r²SCAN+rVV10 run on orthorhombic GdV2O4 in Pnma finished: net magnetization = 0.0 Bohr magnetons per atom
r2SCAN run on monoclinic BaNi2Sn2 in C2/m finished: net magnetization = 0.0 Bohr magnetons per atom
PBEsol run on orthorhombic Ti3Si4 in Cmcm finished: net magnetization = 0.0 Bohr magnetons per atom
r2SCAN run on tetragonal Zr4CuSi in P4/mcc (remark: the magnetic order is undecided) finished: net magnetization = 0.1 Bohr magnetons per atom
r2SCAN run on rhombohedral Sc6MoO12 in R-3 finished: net magnetization = 0.0 Bohr magnetons per atom
r2SCAN run on Ta2AlC MAX phase in P63/mmc finished: net magnetization = 0.0 Bohr magnetons per atom
r2SCAN run on Dy3Au3As4 in I-43d (remark: 4f moments left out) finished: net magnetization = 0.0 Bohr magnetons per atom
r2SCAN run on cubic MgZnSn in F-43m finished: net magnetization = 0.0 Bohr magnetons per atom
r2SCAN run on orthorhombic La3ZnO in Imma finished: net magnetization = 0.0 Bohr magnetons per atom
r2SCAN run on Nd5Se4 in R-3m (remark: 4f moments left out; the magnetic order is undecided) finished: net magnetization = 0.1 Bohr magnetons per atom
r²SCAN+rVV10 run on monoclinic MgScAlO4 in P21/m finished: net magnetization = 0.0 Bohr magnetons per atom
r2SCAN run on YAsTe in Pnma finished: net magnetization = 0.0 Bohr magnetons per atom
r²SCAN+rVV10 run on CuHg8Zn3Se12 in P1 finished: net magnetization = 0.0 Bohr magnetons per atom
r²SCAN+rVV10 run on 1T-VSe2 (remark: the magnetic order is undecided) finished: net magnetization = 0.4 Bohr magnetons per atom
r2SCAN run on monoclinic LiYO2 finished: net magnetization = 0.0 Bohr magnetons per atom
r2SCAN run on tetragonal Zr4Au3 in I4/mmm finished: net magnetization = 0.0 Bohr magnetons per atom
r2SCAN run on rhombohedral Y3MoO6 in R-3 finished: net magnetization = 0.0 Bohr magnetons per atom
r2SCAN run on PbZnIn2O6 in R3 finished: net magnetization = 0.0 Bohr magnetons per atom
r²SCAN+rVV10 run on CaYRh2 in P4/mmm finished: net magnetization = 0.0 Bohr magnetons per atom
r²SCAN+D4 run on Zr2Se2S in P21/m finished: net magnetization = 0.0 Bohr magnetons per atom
r²SCAN+rVV10 run on monoclinic SrMg3In2 in C2/m finished: net magnetization = 0.0 Bohr magnetons per atom
r²SCANh run on tetragonal Bi2O2Te in I4/mmm finished: net magnetization = 0.0 Bohr magnetons per atom
r²SCAN+D4 run on monoclinic Si(SeO3)2 in P21/c finished: net magnetization = 0.0 Bohr magnetons per atom
HSE06 run on monoclinic Ca2WO5 in P21/c finished: net magnetization = 0.0 Bohr magnetons per atom